DFT results

PBE gives the (10-10) surface of ZrTi2N3 (P-3m1) (8.0 Å film) a mean nearest-neighbour distance of 2.034 Å, a film thickness t from the outermost nuclear positions of 6.845 Å and a closest atom–atom distance of 1.937 Å. r2SCAN predicts that the (11-20) surface of CdZnTe2 (P3m1) (6.6 Å film) has a mean nearest-neighbour distance of 2.652 Å, a film thickness t from the outermost nuclear positions of 4.987 Å and a closest atom–atom distance of 2.576 Å. PBE predicts that the (100) surface of ZnAuGe2 (Pmn21) (8.0 Å film) has a mean nearest-neighbour distance of 2.585 Å, a film thickness t from the outermost nuclear positions of 6.613 Å and a closest atom–atom distance of 2.556 Å. PBEsol predicts that a (11-20) film of ZrWC2 (about 9 Å thick (on the ordered crystal's own axes), with Ti for the outermost W) has a mean nearest-neighbour distance of 2.142 Å, a geometric thickness (center to center of the outermost atoms) of 7.868 Å and a distance from a substituent to the closest unsubstituted atom of the slab of 2.042 Å. PBE gives the (100) surface of MoPt (Pmma) (6.8 Å film) a mean nearest-neighbour distance of 2.706 Å, a film thickness t from the outermost nuclear positions of 4.436 Å and a closest atom–atom distance of 2.678 Å. PBE gives a (0 1 0)-oriented orthorhombic CoNiGeSi surface (Pmn21, No. 31) (10.7-Å-thick slab) a mean nearest-neighbour distance of 2.325 Å, a film thickness t from the outermost nuclear positions of 9.902 Å and a closest atom–atom distance of 2.276 Å. PBEsol predicts that a (0 0 1)-oriented NaCl-type barium oxide surface (8.4-Å-thick slab) has a mean nearest-neighbour distance of 2.684 Å, a film thickness t from the outermost nuclear positions of 5.461 Å and a closest atom–atom distance of 2.637 Å. PBE predicts that a (1 0 0)-oriented tetragonal La2BiO2 surface (I4/mmm, No. 139) (6.1-Å-thick slab) has a mean nearest-neighbour distance of 2.475 Å, a film thickness t from the outermost nuclear positions of 4.109 Å and a closest atom–atom distance of 2.259 Å.